{"compound": "LaMgAu₄Sn₂", "space_group": "R3̄m", "method": "r2SCAN meta-GGA", "spectral width of the indefinite-permittivity range [eV]": 0.00, "mean imaginary dielectric constant ε₂ due to interband transitions at wavelengths of 800 to 2500 nm": 56}
{"compound": "SrYPd₂Ga₂", "space_group": "P3̄m1", "method": "r2SCAN meta-GGA", "spectral width of the indefinite-permittivity range [eV]": 0.10, "mean imaginary dielectric constant ε₂ due to interband transitions at wavelengths of 800 to 2500 nm": 25}
{"compound": "ZnInGa2", "space_group": "P21/m", "method": "r2SCAN meta-GGA", "spectral width of the indefinite-permittivity range [eV]": 0.00, "mean imaginary dielectric constant ε₂ due to interband transitions at wavelengths of 800 to 2500 nm": 84}
{"compound": "BaNiZn₃", "space_group": "Cmcm", "method": "r2SCAN meta-GGA", "spectral width of the indefinite-permittivity range [eV]": 0.00, "mean imaginary dielectric constant ε₂ due to interband transitions at wavelengths of 800 to 2500 nm": 40}
{"compound": "TiNb₅", "space_group": "Cmmm", "method": "r2SCAN meta-GGA", "spectral width of the indefinite-permittivity range [eV]": 0.00, "mean imaginary dielectric constant ε₂ due to interband transitions at wavelengths of 800 to 2500 nm": 38}
{"compound": "ScZrAg₂", "space_group": "P4mm", "method": "r2SCAN meta-GGA", "spectral width of the indefinite-permittivity range [eV]": 0.00, "mean imaginary dielectric constant ε₂ due to interband transitions at wavelengths of 800 to 2500 nm": 32}
{"compound": "Zn₅Al", "space_group": "Cmmm", "method": "r2SCAN meta-GGA", "spectral width of the indefinite-permittivity range [eV]": 0.00, "mean imaginary dielectric constant ε₂ due to interband transitions at wavelengths of 800 to 2500 nm": 26}
{"compound": "Sr₃Pd₃Ga₈", "space_group": "Immm", "method": "r2SCAN meta-GGA", "spectral width of the indefinite-permittivity range [eV]": 0.00, "mean imaginary dielectric constant ε₂ due to interband transitions at wavelengths of 800 to 2500 nm": 31}